| formula | space group | system | method | remark | result |
|---|---|---|---|---|---|
| rhombohedral CdS (cadmium(II) sulfide) | R3m | neutral H interstitial (Hᵢ), 24-atom supercell | LDA | doubtful | net spin magnetization integrated over the cell 0.000 μB; maximum local spin moment 0.000 μB |
| monoclinic Sc₄PAsSb₂ | P2/m | neutral As self-interstitial (Asᵢ), 32-atom supercell | PBEsol | - | electronic density of states near the Fermi level (within about 0.4 eV) 0.336 states/eV per atom |
| monoclinic AuSn₂ | C2/c | (001) surface plane, film thickness 10.7 Å | PET-OMAD-S (machine-learned potential) | - | surface energy 0.64 J m-2 |
| orthorhombic FeCo₂B | Pnma | - | HSE06 | doubtful: it includes the strain energy of another functional's geometry | E_form -0.14 eV per atom |
| tetragonal CoPd₂Ni₉ | P4/mmm | neutral antisite Pd on the Ni sublattice (Pd_Ni) (site 2 of 4), 48-atom supercell | BEEF-vdW | - | electronic density of states near the Fermi level (within about 0.4 eV) 1.394 states/eV per atom; electron spin polarization in an energy window around EF -68.50 %; net spin magnetization integrated over the cell 32.29 μB; maximum local spin moment 1.818 μB |
| monoclinic Nb₂Co₇ | C2/m | (001) surface plane, film thickness 17.5 Å | HSE03 | doubtful: it includes the strain energy of another functional's geometry | surface energy 2.23 J m-2 |
| orthorhombic Mg₂La₃Cd | Amm2 | - | r2SCAN | - | V/N 29.5 Å^3/atom |
| monoclinic Ge₇Si₃ | Cm | neutral vacancy on the Ge sublattice (V_Ge) (site 2 of 7), Si-rich environment, 30 atoms per supercell | SCAN | doubtful: it includes the strain energy of another functional's geometry | ΔEf 3.34 eV |
| tetragonal Nb₂Rh₃Zn | P4/mmm | (110) surface plane, film thickness 8.1 Å | LDA | doubtful: it includes the strain energy of another functional's geometry | surface energy 2.72 J m-2 |
| Sr4Zn | I4/m | (101) surface, 3.7 Å film | PBEsol | - | work function 2.64 eV |
| A15 Ti₃Pd | - | Hg replacing Pd (Hg_Pd), on 1 of 8 sublattice sites | PBEsol | - | substitution energy 0.65 eV |
| BaZn₂InSn | - | (100) film, thickness t ≈ 9 Å (ordered-cell indices), Ga substitution at the outermost In sites | r2SCAN | - | electronic density of states near the Fermi level (within about 0.2 eV) 0.348 states/eV per atom |
| orthorhombic TbIr₂B₂ | Fddd | - | r2SCAN | - | electronic density of states near the Fermi level (within about 0.2 eV) 0.753 states/eV per atom; electron spin polarization in an energy window around EF -44.94 %; maximum local spin moment 5.902 μB |
| monoclinic GaB₅P₆ | Cm | neutral antisite B on the P sublattice (B_P) (site 2 of 6), 24-atom supercell | r2SCAN | - | largest host-atom relaxation distance 0.343 angstrom |
| tetragonal TaNi₄Al₅ | P4/mmm | (101) surface plane, film thickness 11.2 Å | HISS+SOC | doubtful: it includes the strain energy of another functional's geometry | surface energy 2.52 J m-2 |
| RuCu8Al3 | P3m1 | Au substituting for Cu (site 1 of 8), 3.12% Au | r2SCAN | - | cell length a 4.123 angstrom; cell parameter along the c axis 10.12 angstrom; mean distance between the dopant and its 14 nearest neighbours 2.761 angstrom; ΔV/V (per-atom volumes) 1.172 % |